When tetragonal In$_2$AlN$_3$ (I$\bar{4}$m2, no. 119) (+3.6% uniaxial deformation along [001]) is calculated with PBEsol, the cell length a is 3.326 Å, the unit cell dimension c is 14.91 Å, the ρ is 6.012 g/cc, the mean nearest-neighbor separation is 2.042 Å, the distance from nitrogen to the closest atom in its first coordination shell is 1.939 Å and the longest N–neighbour distance in the first coordination sphere is 2.158 Å.
When Cd (distorted hexagonal, P63/mmc) at ambient pressure is measured, the density is 8.65 g/cm³. When Cd (hexagonal, P63/mmc) at ambient pressure is measured, a = 2.979, c = 5.619 Å. We ran PBEsol on hcp Cd (P = 4 GPa) and found that its cell length a is 2.962 Å, its unit cell dimension c is 5.173 Å, its ρ is 9.497 g/cc, its mean nearest-neighbor separation is 2.962 Å, its distance from cadmium to the closest atom in its first coordination shell is 2.962 Å and its longest Cd–neighbour distance in the first coordination sphere is 3.101 Å.